DFT results

LaMg8Sb6 (space group R-3), (10-11) facet, thickness t = 13.3 Å by WC => electronic density of states near the Fermi level (within about 0.2 eV) 0.368 states/eV per atom